Simulation summary

Compound & Space group & System & lab value & Theory & Remark & Result \\
\hline
LiH₃NBr & P2₁, monoclinic & - & - & PBEsol & - & calculated band gap 4.5 eV \\
ordered Ti₀.₅Zr₀.₅SeTe & C2/m, monoclinic & - & - & optB88-vdW & - & formation energy -1.1 eV per atom \\
Fe₄CoGa₂ & R3̄m, rhombohedral & - & - & MACE-MPA-0 (machine-learned potential) & - & lowest optical phonon at the zone centre (negative if imaginary) 120.0 cm⁻¹ \\
SnZrS₂Se₂ & C2/m, monoclinic & - & - & r2SCAN+D3(BJ) & - & formation energy -1.0 eV per atom \\
Pt₄GeSe₅ & R3̄m, rhombohedral & - & - & r2SCAN & - & density 11.15 g/cm³; mean distance to the nearest neighbour 2.628 Å; lattice constant a 3.770 Å; lattice constant c 45.31 Å; mean distance from the Se site to its 6 nearest neighbours 2.650 Å \\
LaCoNiAs2 & P4/nmm & - & - & MACE-MPA-0 (machine-learned potential) & - & shear modulus (Hill average) 45.67 GPa; Young's modulus (Hill average) 121.3 GPa; elastic constant C11 194.9 GPa; elastic constant C12 65.82 GPa; elastic constant C13 88.60 GPa; elastic constant C33 180.8 GPa \\
SrAuNiBiSb & P4/nmm, tetragonal & - & - & PBEsol+DMFT & - & largest lasting moment of a d shell in the paramagnet 0.069 μB; largest instantaneous moment of a d shell 0.943 μB; mass enhancement of the quasiparticles 1.164 \\
NiCdF₆ & R3̄, rhombohedral & under uniaxial strain of +2% in the [0001] direction, other dimensions fixed & - & MN12-SX & - & calculated band gap 4.3 eV \\
Al₂SbBi & R3̄m, rhombohedral & - & - & HSE06 & without LO-TO splitting & highest zone-center phonon 241 cm⁻¹ \\
KRuO₃ & Pm3̄m, cubic & - & - & PBEsol & - & formation energy -1.2 eV per atom \\
ScFe₂AlO₆ & P4/mmm, tetragonal & - & - & PBEsol & - & density of states within about 0.2 eV of the Fermi level 0.472 states/eV per atom; spin polarisation near the Fermi level -36.60 %; largest spin moment on one atom 2.184 μB \\
VNi₇Ge₂ & I4/mmm, tetragonal & P = 2 GPa & - & r2SCAN & - & volume 12 Å³ per atom \\
LaScAl₂O₆ & P3̄m1, trigonal & - & - & MACE-MPA-0 (machine-learned potential) & without LO-TO splitting & highest zone-center phonon 786 cm⁻¹ \\
USiS & P4/nmm, tetragonal & biaxial ε∥ = +2.4%, (001) plane & - & LDA & - & magnetic moment 0.5 μB per atom \\
ordered PbS₀.₂₅Te₀.₇₅ & R3̄m, rhombohedral & biaxial ε∥ = +1.5%, (0001) plane & - & r2SCAN & - & energy relative to the unstrained cell 2.908 meV/atom; mean in-plane stress, positive in tension 0.953 GPa \\
MgSn4Te5 & I4/m & - & - & MACE-MPA-0 (machine-learned potential) & - & lowest optical phonon at the zone centre (negative if imaginary) -37.85 cm⁻¹ \\
MnB₂ (manganese diboride) & P6/mmm, hexagonal & - & band gap 0 eV (a metal, no gap) & GW (G0W0@PBE) & not the ground state & calculated band gap 0.0 eV \\
Ba2PdHg3Ga4 & P-4m2 & on the lattice of Ba2PdAu3Ga4 & - & PBEsol & - & density of states within about 0.2 eV of the Fermi level 0.466 states/eV per atom \\
CrMoRu6 & P-6m2 & +3% uniaxial strain along [11-20] & - & PBEsol & - & density of states within about 0.2 eV of the Fermi level 1.080 states/eV per atom; energy relative to the unstrained cell 15.51 meV/atom; uniaxial stress, positive in tension 11.63 GPa \\
ordered Mg₂Sn₀.₅Si₀.₅O₄ & P3m1, trigonal & uniaxial strain ∥ [11̄00]: +2% & - & r2SCAN & - & lattice constant a 6.087 Å; lattice constant c 5.009 Å; density 3.907 g/cm³; mean distance to the nearest neighbour 1.858 Å; shortest distance from O to its first shell of neighbours 1.646 Å; longest distance from O to its first shell of neighbours 2.138 Å \\
Ti₄CoPt & P4/mmm, tetragonal & - & - & r2SCAN & - & transverse speed of sound in a polycrystal 3.014 km/s; elastic Debye temperature 404.4 K \\
Ag₃TaSSe₃ & R3m, rhombohedral & biaxial ε∥ = -2%, (112̄0) plane & - & HSE06 & - & volume 30 Å³ per atom \\
Bi₂O₂Te (bismuth oxytelluride) & I4/mmm, tetragonal & - & - & SCAN+rVV10 & - & volume 20 Å³ per atom \\
B₅N₃As₂ & Cm, monoclinic & biaxial ε∥ = +2%, (001) plane & - & GFN1-xTB (tight binding) & - & volume 9 Å³ per atom \\